clean W(110) vs. a-Si3N4 bearing 4.3 NH2/nm² and 4.3 NH/nm², initial uptake of Mo(CO)6 after the inhibitor trimethoxy(propyl)silane (100 Pa; a full layer wherever it stays), precursor pressure of 10 Pa; transition-state theory on rev-vdW-DF2//r²SCAN+rVV10 (no better than guessing on published processes) (remark: this method missed its lab check on sticking probabilities; first steps on ideal surfaces, not a film's selectivity; one patch of a glass that a learned potential made; the limits are for a further step that takes 1 s or no time; the slab has a lower form; this approach missed its lab check on selectivity); lower limit of log_10[R_uptake(W(110))/R_uptake(Si3N4)] at 150 °C 8.5; upper estimate of log10 of the uptake rate on W(110) relative to Si3N4 at 150 °C 13.2